Crystal & Space group & System & Functional & Remark & Result & measured \\
\hline
W$_2$S$_3$Se & Pm, #6 & nanosheet, number of layers: 2 & vdW-DF-cx & doubtful & electron affinity χ 4.5 eV & - \\
W$_2$SSe$_3$ & P3m1, #156 & Fe atom occupying a W lattice site (next to 6 Se), with 25% iron & TASK & doubtful: the moment doesn't fit the electron count, so bands are partly filled on this k-mesh & total spin moment m$_s$ of the cell 2.222 Bohr magnetons; maximum local spin moment 2.635 Bohr magnetons & - \\
monoclinic zirconium oxide & - & - & HSE06@PBE & - & calculated largest energy gap near the Fermi level 5.560 eV; calculated highest occupied to lowest unoccupied eigenvalue gap 5.560 eV & band gap 5.83 eV (monoclinic, direct) \\
HfTi$_2$VO$_8$ & Pm, #6 & W atom occupying a Ti lattice site (site 2 of 2), substituted fraction x = 1/4 & BLYP & doubtful: the moment doesn't fit the electron count, so bands are partly filled on this k-mesh & total spin moment m$_s$ of the cell 3.75 Bohr magnetons; maximum local spin moment 1.158 Bohr magnetons & - \\